monoclinic HfO2 [P21/c], Rh on Hf's site, charge -2, spin 1/2, about C1 symmetry, nucleus: Hf with 7 O at 1.98 to 2.25 Å, 3.25 Å from the atom with the most spin by PBEsol on HSE06 geometries (remark: hardly checked against measurements for such a metal; the isotropic part lacks core polarization) -> isotropic ¹⁷⁷Hf hyperfine coupling a -3.55 MHz, axial ¹⁷⁷Hf hyperfine coupling b (A∥ = a + 2b) -0.24 MHz